DFT results

| Crystal | System | Theory | Remark | Result |
|---|---|---|---|---|
| amorphous In-Ga oxide (In:Ga = 1:5) | Ga atom (bonded to 4 O at 1.88 to 1.90 Å), defect-free, quenched sample 5 | LAK on r2SCAN geometries | such values missed their lab check; a learned potential made the glass | C_Q(⁷¹Ga) -17.1 MHz |
| a-In-Zn-O (cation ratio In:Zn = 1:1) | O atom (neighbours Zn at 1.93 Å (which has 4 O), In at 2.07 Å (6 O), In at 2.08 Å (6 O), In at 2.29 Å (6 O)), defect-free, melt-quenched sample 7, broadened by 1 eV, energy scale aligned to the experimental peak of ZnO | r2SCAN with half a core hole | not checked against measurements; a learned potential made the glass | X-ray absorption cross-section σ at O K-edge peak 1 of 3 0.68 Mb; σ<sub>peak</sub> (O K-edge, 2nd of 3 peaks) 1.23 Mb; O K-edge absorption cross section at the 3rd of 3 peaks 0.75 Mb |